Calculated properties

* cubic boron monophosphide (F-43m), constrained to the BAs lattice: GW (G₀W₀@PBE) calculated band gap Eg 2.15 eV [experiment: unstrained BP (zinc blende, F-43m): band gap 2.0 eV]
* BaTi2V2O9 (Pmmn): PBE+U net spin moment 0.14 μ_B/atom
* tetragonal Bi2MnCa (P4/nmm), +1.5% shear deformation between [110] and [001]: PW91 (remark: not the ground state) net spin moment 1.04 μ_B/atom
* trigonal TiWSe2Te2 (P3m1): PET-MAD-S 1.6 (machine-learned potential) (remark: doubtful: it includes the strain energy of another functional's geometry) E_f -0.63 eV atom⁻¹